{"formula": "monoclinic Nb6CP5", "sg": "P2/m", "case": "P = 3 GPa", "xc": "GGA-PBEsol", "cell length a [Å]": 6.077, "b [Å]": 3.391, "c lattice constant [Å]": 8.682, "ρ_calc [g/cc]": 6.724, "mean NN distance [Å]": 2.359, "shortest C nearest-neighbour distance [Å]": 2.145}
{"formula": "monoclinic ordered TiSi0.5Ge0.5", "sg": "P21/m", "case": "(001) biaxial strain, ε = +1%", "xc": "GGA-PBEsol", "volume per atom [A^3/atom]": 15}
{"formula": "cubic Nb4Ge3C", "sg": "P-43m", "xc": "PET-MAD-S 1.6 (machine-learned potential)", "remark": "without LO-TO splitting", "highest-frequency Γ mode without LO–TO splitting [1/cm]": 546}
{"formula": "orthorhombic PbMgSSe", "sg": "Pmm2", "case": "lattice fixed to that of PbCdSSe", "xc": "GGA-PBEsol", "calculated smallest direct gap [eV]": 1.658}